DFT results

Task: estimate the r2SCAN+rVV10//rev-vdW-DF2 result for decomposition of adsorbed RuH(PF2)2(PF3)2 to adsorbed RuH(PF2)2(PF3) and adsorbed PF3 on the Ru(0001) surface (remark: this method puts whole depositions too far uphill; a bond is so stretched that an adsorbate may be little more than its pieces).
Answer: reaction energy (each species adsorbed separately) -0.33 eV

Q: What does r2SCAN give for an O atom (bonded to 4 In; 3.53 Å from the defect) at interstitial H (charge -1; as H on metal; nearest metals In at 1.8 Å, In at 2.2 Å, In at 2.8 Å, In at 3.4 Å and In at 3.5 Å) in amorphous In2O3 (remark: such values missed their lab check; a learned potential made the glass; usually not the lowest form at this charge)?
A: The quadrupole coupling C_Q of ¹⁷O is 2.86 MHz and the field-gradient asymmetry η is 0.26.

Task: estimate the transition-state theory on rev-vdW-DF2//r2SCAN+rVV10 result for the etch step (*Ge)2(*GeH)GeH + NH3(g) → (*Ge)2GeH(NH2) + *GeH2 (NH3 breaking the Ge-Ge dimer bond) on H/Ge(100)-(2×1) with H-Ge-Ge-H dimers (1.28 nm² surface cell) (remark: r2SCAN+rVV10 missed its lab check on barriers).
Answer: log10 of the rate of crossing the barrier in s⁻¹ (from the gas at 1 Torr, per free site, 25 °C) -9.5, log10 of the rate of crossing the barrier in s⁻¹ (from the gas at 1 Torr, per free site, 250 °C) -3.9, log10 of the rate of crossing the barrier in s⁻¹ (from the gas at 1 Torr, per free site, 600 °C) -0.9, log10 of the rate constant of crossing the barrier in s⁻¹ (from the adsorbed state, 25 °C) -3.5 and log10 of the rate constant of crossing the barrier in s⁻¹ (from the adsorbed state, 250 °C) 3.0

Q: What does transition-state theory on ωB97M-V//r2SCAN+rVV10 give for the reaction C5H9O2* + H2O → tBuCOOH + OH* at a full inhibitor layer of pivalic acid (bound by tBuCOOH + OH* → C5H9O2* + H2O; 2.8 per nm²) on non-crystalline SiO2 with 4.1 surface OH groups per square nanometer (lateral cell area 1.45 nm², under 10 Pa of gas) (remark: r2SCAN+rVV10 missed its lab check on layers' densities and losses; a higher saddle may lie on the way; one patch of a glass that a learned potential made; the loss may only thin the layer; the slab has a lower form)?
A: The log10 of the net rate per site in s⁻¹, ignoring competing reactions (150 °C) is -4.9, the log10 of the net rate per site in s⁻¹, ignoring competing reactions (250 °C) is -3.9, the log10 of the net rate per site in s⁻¹, ignoring competing reactions (350 °C) is -3.2 and the log10 of the net rate per site in s⁻¹, ignoring competing reactions (450 °C) is -2.7.